Relaxed structures from a DFT study of Ni on Ga's site at the Ga core of the perfect 60° dislocation in GaP (F-43m)

They can include metastable forms and reference structures, such as a clean host or a free molecule. Learned potentials proposed many of the starting structures, and made any amorphous part.

The defect in the dipole's cell (Ga287NiP288, net moment 1 μB), relaxed in r2SCAN:
576
Lattice="18.2202 -18.9769 -0.8794 21.7806 18.9769 0.4988 0 0 15.4207" pbc="T T T"
P 23.858 -0.38 -0.198
Ga 25.997 0.515 -0.214
P 22.132 -3.544 0.009
Ga 17.619 -2.765 -0.011
Ga 24.352 -2.733 0.016
P 20.072 -6.712 0.145
Ga 22.291 -5.919 0.129
P 15.469 -3.606 0.068
P 19.851 -16.21 0.185
Ga 15.495 -15.415 0.235
Ga 22.142 -15.412 0.187
P 22.299 -13.038 0.215
Ga 24.572 -12.276 0.236
Ga 17.865 -12.246 0.238
P 17.907 -9.884 0.241
P 24.622 -9.877 0.216
Ga 20.124 -9.082 0.202
P 26.88 -6.643 0.196
Ga 15.631 -5.954 0.199
P 29.166 -3.285 0.186
P 15.647 -13.056 0.292
Ga 13.516 -9.124 0.349
Ga 26.876 -9.07 0.257
Ga 29.132 -5.751 0.26
P 10.66 -0.664 0.265
P 13.465 -6.796 0.355
Ga 11.183 -2.933 0.381
P 11.316 -9.905 0.47
Ga 31.615 -2.626 0.466
Ga 9.102 -6.14 0.58
P 38.888 -0.419 0.628
P 6.881 -6.8 0.682
P 9.094 -3.851 0.702
P 32.224 -0.299 0.677
Ga 34.542 0.428 0.652
Ga 4.981 -2.753 0.838
P 35.047 2.762 0.789
Ga 30.815 3.808 0.873
Ga 33.095 6.759 0.901
P 5.518 -0.433 1.032
Ga 7.868 0.297 1.043
Ga 1.171 0.421 1.004
P 28.607 2.996 1.033
P 30.861 6.099 0.992
P 8.49 2.63 1.107
Ga 26.521 6.741 1.133
Ga 28.661 9.861 1.106
Ga 10.913 3.319 1.236
P 10.882 5.776 1.217
P 13.133 9.087 1.239
P 26.468 9.084 1.196
P 24.336 5.949 1.328
Ga 13.127 6.66 1.29
P 19.875 9.08 1.336
Ga 15.388 9.878 1.309
Ga 22.091 9.885 1.309
P 22.146 12.246 1.334
P 15.45 12.272 1.311
Ga 24.364 13.059 1.291
P 15.63 2.729 1.421
Ga 24.473 3.601 1.419
P 17.697 5.916 1.371
Ga 19.914 6.713 1.368
Ga 17.722 13.036 1.352
P 17.915 15.405 1.408
P 24.534 15.417 1.37
Ga 20.202 16.214 1.415
P 13.865 -0.51 1.502
P 22.324 2.752 1.483
Ga 17.847 3.545 1.455
Ga 16.014 0.37 1.602
P 20.525 -0.419 1.695
P 27.149 -0.345 1.747
Ga 22.692 0.407 1.691
P 18.759 -3.57 1.938
Ga 20.946 -2.766 1.908
Ga 29.035 0.909 1.949
P 25.576 -3.507 1.988
Ga 14.346 -2.81 1.977
P 16.533 -16.231 2.148
Ga 18.783 -15.406 2.119
Ga 21.192 -12.245 2.142
P 21.242 -9.872 2.132
Ga 23.483 -9.087 2.132
P 16.743 -6.74 2.127
P 23.448 -6.703 2.072
Ga 18.934 -5.93 2.064
Ga 25.684 -5.893 2.1
Ga 27.833 -2.655 2.051
P 18.95 -13.041 2.158
Ga 14.587 -12.24 2.23
P 27.997 -9.914 2.204
Ga 16.804 -9.093 2.172
P 30.265 -6.612 2.218
P 14.607 -9.901 2.263
Ga 12.369 -6.033 2.299
P 12.255 -3.714 2.288
Ga 10.22 -9.163 2.421
Ga 32.554 -5.881 2.353
P 32.71 -3.492 2.398
P 10.199 -6.859 2.481
Ga 35.058 -2.751 2.46
Ga 5.844 -5.977 2.634
P 35.561 -0.414 2.568
Ga 37.853 0.403 2.562
Ga 31.338 0.699 2.642
P 5.931 -3.638 2.738
Ga 8.143 -2.975 2.67
Ga 34.051 3.653 2.714
P 31.829 2.984 2.798
P 34.159 5.975 2.81
P 2.204 -0.401 2.925
P 8.762 -0.707 2.994
Ga 4.498 0.41 2.957
P 5.011 2.75 2.991
Ga 7.365 3.474 3.029
Ga 29.787 6.826 2.955
P 29.767 9.135 3.016
Ga 27.634 3.736 3.062
P 7.466 5.873 3.05
P 27.599 6.051 3.088
Ga 9.751 6.628 3.124
Ga 12.008 9.927 3.147
Ga 25.386 9.888 3.14
P 12.176 2.612 3.203
P 14.305 5.888 3.241
P 16.52 9.081 3.246
P 23.185 9.092 3.23
P 25.416 12.235 3.197
Ga 12.62 0.241 3.32
Ga 14.413 3.497 3.309
P 21.039 5.924 3.303
Ga 16.544 6.697 3.285
Ga 23.229 6.741 3.252
Ga 18.76 9.869 3.264
P 18.824 12.24 3.277
Ga 21.065 13.042 3.271
P 21.259 15.405 3.332
Ga 23.508 16.236 3.312
P 19.008 2.751 3.409
P 25.556 2.801 3.361
Ga 21.194 3.565 3.394
P 17.194 -0.425 3.577
Ga 19.368 0.396 3.584
Ga 25.972 0.477 3.626
P 23.843 -0.418 3.657
Ga 17.619 -2.766 3.845
P 15.469 -3.605 3.923
P 22.119 -3.566 3.865
Ga 24.334 -2.759 3.874
P 19.852 -16.212 4.037
Ga 22.142 -15.413 4.041
P 20.064 -6.722 4
Ga 22.282 -5.934 3.985
P 29.164 -3.295 4.045
Ga 15.482 -15.416 4.077
P 15.642 -13.058 4.143
P 22.298 -13.039 4.07
Ga 24.572 -12.278 4.091
Ga 17.86 -12.25 4.091
P 17.902 -9.888 4.094
P 24.621 -9.879 4.07
Ga 20.119 -9.089 4.056
Ga 26.875 -9.073 4.113
P 26.878 -6.648 4.052
Ga 15.634 -5.952 4.055
Ga 29.132 -5.758 4.118
P 10.659 -0.66 4.12
Ga 13.523 -9.119 4.206
P 13.468 -6.791 4.21
Ga 11.184 -2.929 4.237
P 11.326 -9.896 4.326
Ga 31.616 -2.63 4.319
Ga 9.105 -6.134 4.436
P 6.883 -6.788 4.54
P 38.888 -0.42 4.48
P 32.226 -0.302 4.534
Ga 34.544 0.429 4.503
P 9.095 -3.846 4.558
P 35.029 2.765 4.622
Ga 4.982 -2.753 4.691
Ga 30.889 3.814 4.792
Ga 33.113 6.769 4.764
P 5.519 -0.433 4.886
Ga 7.87 0.297 4.897
Ga 1.171 0.419 4.858
P 30.889 6.107 4.859
P 8.491 2.631 4.962
P 28.741 2.993 4.968
Ga 26.498 6.797 5.036
Ga 28.666 9.876 4.966
Ga 10.915 3.32 5.092
P 10.882 5.776 5.073
Ga 13.128 6.66 5.146
P 13.133 9.086 5.095
P 26.462 9.122 5.061
Ga 24.365 13.058 5.141
P 17.697 5.916 5.228
P 24.335 5.951 5.178
Ga 19.913 6.714 5.225
P 19.875 9.081 5.192
Ga 15.389 9.878 5.165
Ga 22.091 9.887 5.165
P 22.146 12.247 5.189
P 15.45 12.272 5.165
Ga 17.722 13.036 5.207
P 24.535 15.416 5.222
P 15.629 2.729 5.279
P 22.311 2.751 5.342
Ga 17.843 3.546 5.314
Ga 24.456 3.603 5.273
P 17.916 15.405 5.261
Ga 20.203 16.213 5.269
P 13.864 -0.509 5.358
Ga 16.014 0.371 5.458
Ga 22.693 0.404 5.545
P 20.526 -0.422 5.55
P 27.156 -0.34 5.593
P 18.757 -3.572 5.794
P 25.572 -3.512 5.843
Ga 14.347 -2.809 5.833
Ga 20.944 -2.77 5.764
Ga 29.067 0.869 5.838
P 23.446 -6.707 5.928
Ga 18.934 -5.932 5.92
Ga 27.827 -2.655 5.903
P 16.529 -16.23 5.992
Ga 18.78 -15.406 5.968
P 18.948 -13.042 6.011
Ga 21.191 -12.246 5.997
P 21.24 -9.874 5.987
Ga 16.808 -9.092 6.028
Ga 23.481 -9.09 5.988
P 16.744 -6.74 5.983
Ga 25.683 -5.896 5.956
Ga 14.596 -12.238 6.088
P 14.613 -9.899 6.119
P 27.996 -9.915 6.059
P 30.265 -6.614 6.075
P 12.256 -3.71 6.144
Ga 12.372 -6.029 6.154
Ga 32.555 -5.882 6.207
Ga 10.227 -9.157 6.277
P 10.202 -6.853 6.337
P 32.711 -3.493 6.252
Ga 35.059 -2.75 6.313
P 35.565 -0.413 6.419
Ga 37.855 0.404 6.414
Ga 5.845 -5.969 6.491
Ga 8.144 -2.972 6.526
Ga 31.363 0.69 6.519
P 5.931 -3.632 6.595
Ga 34.099 3.646 6.585
P 31.899 2.964 6.681
P 34.174 5.973 6.669
P 2.204 -0.403 6.781
Ga 4.498 0.408 6.812
P 5.01 2.749 6.846
Ga 29.802 6.838 6.812
P 8.763 -0.705 6.85
Ga 7.364 3.473 6.884
Ga 27.649 3.763 6.916
P 7.465 5.873 6.906
P 29.773 9.145 6.872
P 27.608 6.072 6.951
Ga 9.75 6.627 6.979
Ga 12.008 9.926 7.003
Ga 25.379 9.911 7.004
P 12.179 2.614 7.06
P 14.307 5.889 7.098
Ga 16.546 6.698 7.142
Ga 23.231 6.741 7.108
P 16.52 9.082 7.102
P 23.185 9.094 7.086
Ga 18.761 9.869 7.12
P 18.824 12.241 7.132
P 25.414 12.251 7.056
Ga 21.066 13.043 7.127
Ga 12.621 0.243 7.176
P 25.576 2.806 7.197
Ga 14.417 3.498 7.168
P 21.041 5.924 7.159
P 21.259 15.406 7.188
Ga 23.51 16.233 7.167
P 19.009 2.75 7.27
Ga 21.194 3.564 7.256
P 17.196 -0.424 7.433
Ga 19.37 0.395 7.44
P 23.853 -0.412 7.51
Ga 25.984 0.481 7.48
P 22.121 -3.563 7.72
Ga 17.619 -2.765 7.7
Ga 24.337 -2.756 7.729
Ga 22.284 -5.931 7.84
P 15.47 -3.604 7.779
P 19.846 -16.211 7.891
Ga 15.509 -15.416 7.939
Ga 22.139 -15.414 7.895
P 22.296 -13.04 7.925
Ga 24.571 -12.278 7.946
Ga 17.866 -12.248 7.948
P 24.62 -9.88 7.926
Ga 20.121 -9.087 7.912
P 20.066 -6.72 7.856
P 26.879 -6.648 7.907
Ga 15.636 -5.951 7.91
P 29.165 -3.291 7.898
P 15.651 -13.057 8.001
P 17.905 -9.886 7.951
Ga 26.875 -9.073 7.968
Ga 29.131 -5.755 7.973
P 10.659 -0.656 7.977
Ga 13.526 -9.117 8.061
P 13.47 -6.79 8.066
Ga 11.185 -2.925 8.093
P 11.33 -9.894 8.181
Ga 31.622 -2.634 8.175
Ga 9.107 -6.13 8.291
P 38.885 -0.417 8.336
P 6.885 -6.783 8.395
P 9.096 -3.843 8.414
P 32.254 -0.315 8.4
Ga 34.563 0.424 8.364
Ga 4.982 -2.752 8.548
P 35.071 2.757 8.487
Ga 30.913 3.813 8.64
Ga 33.122 6.771 8.618
P 5.519 -0.432 8.742
Ga 1.169 0.42 8.713
P 30.899 6.108 8.712
Ga 7.871 0.297 8.754
P 8.49 2.631 8.818
P 28.761 3.003 8.809
Ga 28.669 9.882 8.822
Ga 10.914 3.32 8.947
P 10.881 5.777 8.928
Ga 26.499 6.816 8.893
P 26.463 9.136 8.917
P 24.343 5.953 9.032
Ga 13.127 6.661 9.002
P 13.133 9.087 8.951
P 19.877 9.08 9.049
Ga 15.388 9.88 9.02
Ga 22.093 9.886 9.023
P 22.147 12.247 9.046
P 15.45 12.273 9.021
Ga 24.365 13.06 9.004
P 15.638 2.732 9.14
Ga 24.482 3.606 9.125
P 17.701 5.917 9.085
Ga 19.919 6.713 9.083
Ga 17.722 13.038 9.062
P 17.915 15.408 9.117
P 24.534 15.417 9.082
Ga 20.202 16.216 9.125
P 13.867 -0.507 9.213
P 22.333 2.755 9.198
Ga 17.858 3.547 9.178
Ga 16.017 0.372 9.314
P 20.533 -0.418 9.405
Ga 22.703 0.407 9.4
P 27.165 -0.328 9.453
P 18.76 -3.569 9.649
Ga 20.948 -2.766 9.619
P 25.577 -3.506 9.698
Ga 14.348 -2.807 9.688
Ga 29.076 0.886 9.7
Ga 18.785 -15.406 9.83
P 21.243 -9.872 9.843
Ga 23.483 -9.087 9.844
P 16.746 -6.738 9.839
P 23.448 -6.703 9.783
Ga 18.936 -5.929 9.776
Ga 25.685 -5.891 9.811
Ga 27.831 -2.645 9.756
P 16.537 -16.23 9.859
P 18.951 -13.041 9.869
Ga 14.601 -12.236 9.943
Ga 21.193 -12.245 9.853
P 27.996 -9.913 9.915
Ga 16.81 -9.09 9.884
P 30.264 -6.61 9.931
P 14.615 -9.898 9.975
Ga 12.373 -6.028 10.009
P 12.257 -3.709 9.999
Ga 10.229 -9.155 10.13
Ga 32.555 -5.881 10.065
P 32.712 -3.493 10.113
P 10.204 -6.851 10.192
Ga 35.059 -2.75 10.171
Ga 5.844 -5.971 10.348
P 35.567 -0.413 10.286
Ga 37.856 0.404 10.275
Ga 8.143 -2.973 10.382
Ga 31.372 0.688 10.368
Ga 34.122 3.647 10.435
P 5.931 -3.633 10.451
P 31.929 2.955 10.518
P 34.179 5.973 10.524
P 2.203 -0.4 10.636
P 8.762 -0.706 10.707
Ga 4.497 0.409 10.667
P 5.008 2.75 10.701
Ga 7.363 3.474 10.739
Ga 29.808 6.841 10.662
P 29.776 9.148 10.726
Ga 27.683 3.783 10.756
P 7.464 5.874 10.761
P 27.611 6.089 10.799
Ga 9.75 6.628 10.835
P 12.176 2.612 10.914
P 23.188 9.093 10.943
Ga 12.007 9.929 10.859
Ga 25.384 9.9 10.87
P 25.416 12.244 10.917
Ga 12.62 0.241 11.031
Ga 14.414 3.497 11.021
P 14.306 5.889 10.952
P 21.051 5.923 11.018
Ga 16.544 6.699 10.996
Ga 23.241 6.74 10.965
P 16.52 9.082 10.957
Ga 18.76 9.87 10.975
P 18.823 12.242 10.987
Ga 21.065 13.044 10.983
P 21.258 15.407 11.043
Ga 23.508 16.236 11.024
P 19.041 2.756 11.135
P 25.612 2.818 11.058
Ga 21.241 3.566 11.127
P 17.201 -0.42 11.288
Ga 19.377 0.4 11.295
Ga 25.995 0.492 11.343
P 23.862 -0.403 11.366
P 15.472 -3.602 11.634
P 22.127 -3.556 11.575
Ga 17.622 -2.762 11.555
Ga 24.343 -2.745 11.583
P 20.069 -6.717 11.712
Ga 22.287 -5.926 11.695
P 19.851 -16.21 11.751
Ga 15.502 -15.416 11.801
Ga 22.141 -15.412 11.753
P 22.298 -13.038 11.781
Ga 24.572 -12.276 11.802
Ga 17.866 -12.247 11.804
P 17.906 -9.885 11.807
P 24.622 -9.877 11.782
Ga 20.123 -9.084 11.768
Ga 26.876 -9.068 11.824
P 26.88 -6.642 11.763
Ga 15.636 -5.949 11.766
Ga 29.131 -5.748 11.829
P 29.166 -3.281 11.754
P 10.659 -0.659 11.833
P 15.649 -13.057 11.859
Ga 13.526 -9.117 11.917
P 13.47 -6.79 11.921
Ga 11.184 -2.928 11.948
P 11.328 -9.893 12.036
Ga 31.618 -2.626 12.032
Ga 9.106 -6.134 12.146
P 38.888 -0.418 12.195
Ga 34.547 0.425 12.225
P 6.884 -6.787 12.252
P 9.095 -3.846 12.27
P 32.234 -0.305 12.266
Ga 4.981 -2.752 12.404
P 35.058 2.76 12.355
Ga 30.948 3.81 12.457
Ga 33.123 6.774 12.47
P 5.518 -0.432 12.597
Ga 7.868 0.296 12.609
Ga 1.171 0.421 12.57
P 30.899 6.106 12.562
P 8.489 2.63 12.673
P 28.76 3.147 12.701
Ga 28.668 9.877 12.677
Ga 10.913 3.319 12.802
P 10.881 5.776 12.783
Ga 26.533 6.784 12.778
P 13.132 9.087 12.806
P 26.471 9.115 12.782
P 17.699 5.916 12.937
P 24.355 5.961 12.891
Ga 13.126 6.66 12.856
Ga 19.917 6.713 12.936
P 19.875 9.08 12.902
Ga 15.388 9.879 12.875
Ga 22.092 9.885 12.878
P 22.146 12.247 12.901
P 15.45 12.272 12.877
Ga 17.722 13.037 12.918
Ga 24.364 13.06 12.859
P 24.533 15.417 12.936
P 15.632 2.728 12.988
Ga 17.849 3.545 13.023
Ga 24.594 3.628 13.025
P 17.915 15.407 12.974
Ga 20.202 16.215 12.981
P 13.864 -0.513 13.068
P 22.411 2.77 13.081
Ga 16.014 0.369 13.168
P 20.54 -0.406 13.26
P 27.171 -0.286 13.322
Ga 22.712 0.417 13.254
P 18.765 -3.563 13.504
Ga 14.344 -2.814 13.543
Ga 20.952 -2.757 13.472
P 23.454 -6.695 13.638
Ga 18.938 -5.925 13.63
P 25.588 -3.487 13.552
Ga 27.841 -2.61 13.611
Ga 29.013 1.04 13.591
P 16.535 -16.23 13.718
Ga 18.784 -15.405 13.686
P 18.952 -13.04 13.725
Ga 21.194 -12.242 13.709
P 21.245 -9.868 13.698
Ga 16.81 -9.089 13.739
Ga 23.486 -9.081 13.699
P 16.747 -6.736 13.694
Ga 25.69 -5.878 13.667
Ga 14.596 -12.236 13.799
P 14.613 -9.897 13.83
P 27.997 -9.913 13.77
P 30.265 -6.611 13.784
Ga 12.363 -6.042 13.864
Ga 32.555 -5.88 13.919
P 12.253 -3.72 13.853
Ga 10.207 -9.183 13.984
P 10.191 -6.873 14.046
P 32.71 -3.492 13.967
Ga 35.058 -2.75 14.027
P 35.566 -0.414 14.14
Ga 37.855 0.404 14.131
Ga 5.843 -5.973 14.203
Ga 8.142 -2.974 14.237
Ga 31.319 0.71 14.214
P 5.93 -3.635 14.306
Ga 34.097 3.653 14.299
P 31.892 2.972 14.386
P 34.171 5.977 14.38
P 2.204 -0.401 14.492
Ga 4.497 0.41 14.523
Ga 29.742 6.776 14.499
P 8.761 -0.707 14.562
P 5.01 2.75 14.558
Ga 7.364 3.474 14.595
Ni 27.737 3.648 14.579
P 7.465 5.874 14.616
P 27.586 5.858 14.639
P 29.75 9.101 14.577
Ga 9.75 6.628 14.69
Ga 12.008 9.929 14.713
Ga 25.385 9.9 14.721
P 12.175 2.611 14.768
P 14.305 5.888 14.806
Ga 16.544 6.698 14.85
Ga 23.236 6.736 14.821
P 16.519 9.081 14.811
P 23.187 9.091 14.797
Ga 18.76 9.869 14.829
P 18.823 12.24 14.842
P 25.415 12.243 14.769
Ga 21.065 13.043 14.837
Ga 12.62 0.239 14.886
Ga 14.413 3.496 14.874
P 21.043 5.924 14.868
P 21.259 15.406 14.899
Ga 23.508 16.236 14.879
P 19.02 2.752 14.973
P 25.757 2.883 15.009
Ga 21.21 3.564 14.958
P 17.197 -0.424 15.142
Ga 19.371 0.397 15.147
